r²SCAN + T-matrix and Boltzmann transport predicts that Sc on In's site in ZnInGaO4 (space group R3m) (ordered model, neutral, 1e20 defects/cm³, 300 K, relaxation-time approximation) (remark: this method missed its lab check; the real, disordered material conducts heat much less well) has a mean free path below which phonons carry 50% of the heat of 160 nm.